DFT results

compound; system; theory; minimum C-W distance [Å]; Bader charge qB of the C impurity [e]; GB expansion along the plane normal, referenced to the clean GB [Å]
C at the Σ3 (110) twist grain boundary in bcc W; interstitial, 2.35 solute atoms per nm²; r²SCAN; 2.04; -1.73; 0.10